- a-SiO₂ (4.1 OH/nm²), reaction O-H* + AsH3 → O-AsH2* + H2, surface cell area 1.45 nm², p = 10 Pa: transition-state theory on HSE06-D3(BJ)//r2SCAN+rVV10 (remark: r2SCAN+rVV10 missed its lab check on sticking probabilities; one patch of a glass that a learned potential made; the slab has a lower form; with estimated vibrations) Arrhenius activation energy of the reaction from the adsorbed state (250 °C) 2.79 eV, log10 of the rate constant of the reaction from the adsorbed state in s⁻¹ (250 °C) -14.9, log10 of the reverse rate constant in s⁻¹ (250 °C) -6.0, log10 of the reaction probability per collision (250 °C) -25.5
- non-crystalline Si₃N₄ with 4.3 surface NH₂ and 4.3 surface NH per square nanometer, reaction N-H* + MoCl5 → N-MoCl4* + HCl at a full inhibitor layer of pinacolborane (bound by HBpin + H* → BC6H12O2* + H2; 1.7 per nm²), less one molecule per cell,, surface cell area 1.16 nm², p = 10 Pa: transition-state theory on rev-vdW-DF2//r2SCAN+rVV10 (remark: not checked against measurements; its edge-sharing tetrahedra may be unusually reactive; one patch of a glass that a learned potential made; the slab has a lower form; with estimated vibrations) Arrhenius activation energy of the reaction from the adsorbed state (400 °C) 0.62 eV, log10 of the rate constant of the reaction from the adsorbed state in s⁻¹ (400 °C) 8.6, log10 of the reverse rate constant in s⁻¹ (400 °C) 10.4, log10 of the reaction probability per collision (400 °C) -0.8